Simulation summary

Calculations on O interstitial in amorphous InGaZnO4 (cooling rate 3 K/ps) (avg. over sites) with HISS + transition-state theory with r²SCAN prefactors (remark: a learned potential made the glass; not checked against measurements; it may sooner change its charge at most sites; a lower hop is often missed) yield a log10 of the lowest-barrier hop rate per second, charge 0, O-O bond passing to another pair of O, at 100 °C of -8.8, a log10 of the lowest-barrier hop rate per second, charge 0, O-O bond passing to another pair of O, at 250 °C of -2.5 and a log10 of the lowest-barrier hop rate per second, charge 0, O-O bond passing to another pair of O, at 400 °C of 1.0.
With DD-PBE0 + transition-state theory with r²SCAN prefactors, we obtain for O-site vacancy in 2:1 In:Al amorphous oxide (cation atomic ratio) (avg. over sites) (remark: a learned potential made the glass; not checked against measurements; in r2SCAN it would probably ionise first at most sites; a larger cell would probably lower r2SCAN's barrier at most sites) a log10 of the vacancy jump rate in Hz at 100 °C, lowest-barrier jump, charge state 0 of -7.9, a log10 of the vacancy jump rate in Hz at 250 °C, lowest-barrier jump, charge state 0 of -1.8 and a log10 of the vacancy jump rate in Hz at 400 °C, lowest-barrier jump, charge state 0 of 1.6.
Calculations on a N2_i molecule in a-In-Ga-Zn-O at an In:Ga:Zn atomic ratio of 2:2:1 (mean over near-void sites) with r²SCAN + transition-state theory (remark: a learned potential made the glass; not checked against measurements; a lower hop is often missed; one hop doesn't show how mobile it is) yield a log10 of the lowest-energy-barrier N2 hop rate per second at 100 °C (charge 0) of -3.7, a log10 of the lowest-energy-barrier N2 hop rate per second at 250 °C (charge 0) of 0.9 and a log10 of the lowest-energy-barrier N2 hop rate per second at 400 °C (charge 0) of 3.5.
With DD-PBE0 + transition-state theory with r²SCAN prefactors, we obtain for oxygen vacancy in amorphous indium–aluminum–zinc oxide (In:Al:Zn atomic ratio 3:1:2) (avg. over sites) (remark: a learned potential made the glass; not checked against measurements; leaves out hops that are too fast for the theory, which lowers the mean) a log10 of the vacancy jump rate in Hz at 400 °C, lowest-barrier jump, charge state +2 of 8.0.
With DD-PBE0 + transition-state theory with r²SCAN prefactors, we obtain for O-site vacancy in 14:1 In:W amorphous oxide (cation atomic ratio) (avg. over sites) (remark: a learned potential made the glass; not checked against measurements; only 8 of 24 sites gave a value; in r2SCAN it would probably ionise first at most sites; a larger cell would probably lower r2SCAN's barrier at most sites) a log10 of the vacancy jump rate in Hz at 100 °C, lowest-barrier jump, charge state 0 of -11.1, a log10 of the vacancy jump rate in Hz at 250 °C, lowest-barrier jump, charge state 0 of -4.0 and a log10 of the vacancy jump rate in Hz at 400 °C, lowest-barrier jump, charge state 0 of -0.1.